Simulation summary

Calculations on C26H24Cl2CoN4O8 in P-1, no. 2 with r2SCAN+rVV10 yield a DOS effective mass m_d* of the conduction band of 6.8 m_e, an electron effective density of states (Nc) at 300 K of 4.4e+20 cm⁻³, a ΔE to next CB (same spin) of 0.00 eV, an absolute energy difference between the majority- and minority-spin conduction band edges of 0.01 eV, an effective hole mass for density of states calculations of 11 m_e and a N_v at 300 K of 9.7e+20 cm⁻³. Calculations on Ba2SnSb2 in Cmc21, no. 36 with r2SCAN+rVV10 yield a DOS effective mass m_d* of the conduction band of 0.75 m_e, an electron effective density of states (Nc) at 300 K of 1.6e+19 cm⁻³, an energy difference between the first and second conduction bands of 0.00 eV, a hole effective mass m_p* of 0.26 m_e, an effective hole mass for density of states calculations of 0.49 m_e and a N_v at 300 K of 8.5e+18 cm⁻³.